Simulation summary

Calculations on a neutral S vacancy (4-fold site) in a sheet of Sn2S3 (30-atom cell) with PBEsol+D3(BJ) yield an ionization potential of 5.24 eV.

With r2SCAN+D3(BJ), we obtain for a two-dimensional structure of Tl₂O₂ClBr [Pmm2] (3 monolayers) (remark: doubtful) an ionization potential of 7.83 eV.

With HSE12, we obtain for a RaSr₂F₆(100) slab [I4/mmm] (slab thickness = 8.4 Å) an ionization potential of 8.26 eV.

With GGA-PBEsol, we obtain for a BaMgAsH(100) slab [P4/nmm] (slab thickness = 11.0 Å) an ionization potential of 3.71 eV.

Calculations on a SrAl₂As₂(112̄0) slab [P6₃/mmc] (slab thickness = 4.0 Å) with PBEsol+D3(BJ) yield an ionization potential of 3.27 eV.

Calculations on the (001) surface of SrAgVTe3 [P21/m] (9.4 Å film) with HISS yield an ionization potential of 5.51 eV.

With DFT-LDA, we obtain for a Ca₅As₄P₄(010) slab [C2/m] (slab thickness = 12.1 Å) an ionization potential of 3.88 eV.

With BLYP+D3(BJ), we obtain for a film, in (100) orientation, of KAuBr₃ (roughly 11 angstroms thick, using the ordered phase's crystallographic axes, outermost bromine atoms replaced by iodine) an ionization potential of 5.24 eV.

Calculations on a BaScAuTe₃(110) slab [Cmcm] (slab thickness = 4.2 Å) with BEEF-vdW (remark: doubtful: the cells may differ in a second way, such as a distortion that only some of them made, so their differences needn't come from the stated change) yield an ionization potential of 4.63 eV.

Calculations on the (11-20) surface of Na4AgI5 [R-3m] (4.5 Å film) with HSE yield an ionization potential of 6.17 eV.

With r²SCAN, we obtain for a MgAg₂GeO₄(100) slab [I4̄] (slab thickness = 10.0 Å) an ionization potential of 6.26 eV.

With HSE, we obtain for a ZrPbO₄(100) slab [I4₁md] (slab thickness = 10.4 Å) an ionization potential of 7.99 eV.

Calculations on a sheet of Bi2O2ClBr (under -2% of biaxial strain in its plane) with HSE yield an ionization potential of 7.82 eV.

With r2SCAN+D3(BJ), we obtain for a two-dimensional structure of Li₂PdI₆ [P3̄1m] (number of layers: 1) an ionization potential of 6.38 eV.

With DFT-LDA, we obtain for a two-dimensional structure of W₂SeTe₃ [P2/m] (4 monolayers) an ionization potential of 4.73 eV.

Calculations on the (010) surface of MgBe2Te3 [Cc] (6.3 Å film) with r²SCAN yield an ionization potential of 5.53 eV.

Calculations on a film, in (010) orientation, of strontium tungstate (roughly 12 angstroms thick, using the ordered phase's crystallographic axes, outermost oxygen atoms replaced by selenium) with r²SCAN yield an ionization potential of 5.98 eV.

With r²SCAN, we obtain for a Ce₂N₂Se(101̄1) slab [P3̄m1] (slab thickness = 6.1 Å) an ionization potential of 2.81 eV.

With HSE12s, we obtain for an Al₂MoO₆(100) slab [P4₂/mnm] (slab thickness = 6.7 Å) an ionization potential of 8.58 eV.

Calculations on a two-dimensional structure of InGeS₃ with TM yield an ionization potential of 6.36 eV.

With r2SCAN+D3(BJ)-ATM, we obtain for a sheet of Ga2TeS an ionization potential of 5.75 eV.

Calculations on a Pb₅Se₂Te₃(100) slab [Immm] (slab thickness = 8.9 Å) with r2SCAN+rVV10 (remark: doubtful: the cells may differ in a second way, such as a distortion that only some of them made, so their differences needn't come from the stated change) yield an ionization potential of 4.76 eV.

With r²SCAN, we obtain for an In₃P₂As(100) slab [C2] (slab thickness = 6.3 Å) an ionization potential of 5.33 eV.

With GGA-PBEsol, we obtain for a Ba₃Y₂O₆(101) slab [I4/mmm] (slab thickness = 8.5 Å) an ionization potential of 4.14 eV.

Calculations on a CsLaSTe(112̄0) slab [R3m] (slab thickness = 8.9 Å) with r²SCAN yield an ionization potential of 4.25 eV.

With DFT-LDA, we obtain for a MgBeSe₂(110) slab [I4̄2d] (slab thickness = 10.0 Å) an ionization potential of 6.21 eV.

With HSE, we obtain for an Al₅NP₃As(010) slab [Imm2] (slab thickness = 7.5 Å) an ionization potential of 5.65 eV.

Calculations on the (001) face of barite (barium sulfate) (slab thickness = 7.1 Å) with DFT-LDA yield an ionization potential of 6.59 eV.

Calculations on a (100) film of Mg2TaN3 (about 10 Å thick ({11-20} on the underlying hexagonal axes), with Cd for the outermost Mg) with HSE yield an ionization potential of 5.57 eV.

With HSE, we obtain for a Cd₃Zn₂SeTe₄(010) slab [Imm2] (slab thickness = 6.6 Å) an ionization potential of 5.60 eV.

Calculations on a neutral vacancy on the O sublattice (next to 3 Pd) in a sheet of Pd₂GeO₆ (27-atom supercell) with HSE (remark: doubtful) yield an ionization potential of 8.47 eV.

Calculations on a two-dimensional structure of orthorhombic silicon diphosphide [Pnma] (3 monolayers) with r2SCAN+rVV10 yield an ionization potential of 5.82 eV.